First-principles data

- InP (F-43m) with 6.25% of the In atoms replaced by Hg (1.2×10²¹ cm⁻³), periodic array of neutral dopants, at the undoped r2SCAN+rVV10 lattice, no spin-orbit coupling: r²SCAN (remark: the same calculation in HSE06 missed its lab check) computed doping-induced band gap change between the host-like band edges -0.126 eV
- 2H-stacked WSe₂ (P63/mmc) in which chlorine substitutes for 2.08% of the selenium atoms (impurity density 6.7×10²⁰ cm⁻³), bulk layered crystal, periodic array of neutral dopants, at the undoped r2SCAN+rVV10 lattice, no spin-orbit coupling: LAK on r2SCAN+rVV10 geometries (remark: the same calculation in HSE06 missed its lab check) computed doping-induced band gap change between the host-like band edges -0.033 eV
- strontium-doped P6₃mc ZnO with 1.39% substitution on the zinc sublattice (5.9×10²⁰ dopant atoms/cm³), periodic array of neutral dopants, at the undoped r2SCAN lattice, no spin-orbit coupling: TASK on r2SCAN geometries (remark: the same calculation in HSE06 missed its lab check) computed doping-induced band gap change between the host-like band edges 0.041 eV
- wurtzite CdSe (P63mc) with Br on 1.39% of the Se sites (2.4×10²⁰ cm⁻³), periodic array of neutral dopants, at the undoped r2SCAN+rVV10 lattice, no spin-orbit coupling: r²SCAN (remark: the same calculation in HSE06 missed its lab check) computed doping-induced band gap change between the host-like band edges -0.006 eV